DFT results

With r²SCAN, we obtain for a calcium atom occupying a hafnium lattice site paired with a tin atom occupying a hafnium lattice site in monoclinic HfO₂ [P2₁/c] (charge state -2) a Q_O (Bader, single atom at r = 4.3 Å from the defect centre) of -1.35 e. Calculations on a surface O atom (bonded to Si, and to B of the adsorbate; 1.2 Å below the adsorbate-free surface's top heavy atom) beside reacted BCl3 (split into BCl2 (on O) and CH3Cl (with CH3 from the slab, with no bond to the surface)) on α-cristobalite SiO2(101) with 4.9 OCH3 per nm² (coverage 0.61 per nm²) with r²SCAN on r²SCAN+rVV10 geometries (remark: other products may be lower) yield a ground-state Bader charge of O of -1.61 e and a Bader atomic charge q(O) in the core-hole final state, hole charge counted of -0.92 e. With r²SCAN, we obtain for a niobium atom occupying a zirconium lattice site paired with a strontium atom occupying a zirconium lattice site in monoclinic ZrO₂ [P2₁/c] (charge state -1) a Q_O (Bader, single atom at r = 0.7 Å from the defect centre) of -1.17 e, a Q_O (Bader, single atom at r = 2.4 Å from the defect centre) of -1.32 e, a Q_O (Bader, single atom at r = 2.5 Å from the defect centre) of -1.28 e, a Q_O (Bader, single atom at r = 2.6 Å from the defect centre) of -1.29 e, a Q_Zr (Bader, single atom at r = 2.8 Å from the defect centre) of 2.65 e and a net Bader charge of one oxygen atom located 2.9 Å from the center of the defect, for the lower-valued of 2 kinds of site there of -1.34 e. Calculations on a germanium atom occupying a lanthanum lattice site paired with a hafnium atom occupying a lanthanum lattice site in hexagonal La₂O₃ (charge +2, atom: O with 1 Ge at 1.81 Å, 1 Hf at 2.17 Å and 2 La at 2.56 to 2.57 Å, 1.8 Å from the defect) with r²SCAN yield a ground-state Bader charge of O of -1.38 e and a Δq_Bader(O) relative to the pristine bulk of -0.01 e. With r²SCAN, we obtain for C on Al's site next to Si on Al's site in alpha-Al2O3 [R-3c] (charge 0) a q_Bader(O) at 1.9 Å from the defect centre (mean of 3 atoms, lower-valued of 2 distinct sets there) of -1.64 e, a mean Bader charge on the 3 O atoms in the higher-valued of 2 groups at 1.9 Å from the defect centre of -1.40 e, a Q_Al (Bader, single atom at r = 2.6 Å from the defect centre) of 2.51 e, an average partial charge from Bader analysis of 3 oxygen atoms 3.5 Å away from the defect center of -1.66 e, a Q_Al (Bader, single atom at r = 3.9 Å from the defect centre) of 2.50 e and an average partial charge from Bader analysis of 3 oxygen atoms 3.9 Å away from the defect center of -1.67 e.